{"formula": "PdRuLa2Ge2", "sg": "P-4m2", "xc": "r2SCAN", "density [g/cm3]": 7.89, "E_coh per atom [eV per atom]": 5.11, "electronic density of states at the Fermi level N(EF) [per eV per atom]": 0.468}